Computed values

With HSE06 + one-dimensional multiphonon theory, we obtain for W on Hf's site in HfO2 (space group Pca21) (net spin 2 μB at charge -2 and 1 μB at charge -3) (remark: one charge is never the lowest (negative U); depends on where the coupling is taken; such values missed their lab check badly, and real capture can be far faster) a σn(T = 300 K) for direct multiphonon capture of an electron at a defect of charge -2 of 8e-18 cm², a σn(T = 150 K) for direct multiphonon capture of an electron at a defect of charge -2 of 6.2e-19 cm², a σn(T = 450 K) for direct multiphonon capture of an electron at a defect of charge -2 of 2.5e-17 cm², a nonradiative electron capture coefficient at 300 K, direct multiphonon emission, for a center initially in charge state -2 of 6.8e-11 cm³/s and a thermal activation energy of σn near 300 K, electron capture at q = -2 of 0.08 eV.